Simulation summary

Crystal  Space group  Method  Result
Zr2IrGa  P21/m  r2SCAN  mean atomic volume 19.1 Å^3/atom
SrRuO₃  C2/m  r2SCAN  ⟨q_Bader⟩(Sr) 1.61 e; ⟨q_Bader⟩(Ru) 1.67 e; ⟨q_Bader⟩(O) -1.09 e
ZrPt₉Al₂  P4/mmm  r2SCAN  unscreened Drude plasma energy 3.52 eV; minimum unscreened plasma energy over polarizations 3.28 eV; lowest bulk plasmon energy 21.29 eV; solar absorptance of an opaque sample 42 %; T_vis of a 10 nm film 11 %; width of the hyperbolic region 0.00 eV
Mg₃Ga₈Al₃  Immm  r2SCAN  perceptual lightness L* 91; a* value 0.00; b* coordinate in CIELAB colour space 0.00; C* 0.00